First-principles data

Crystal, Symmetry, Functional, ρ × λ (worst axis) [×10⁻¹⁶ Ω m²]
tetragonal Ru2TiIn, "P4/mmm, no. 123", r²SCAN, 22.7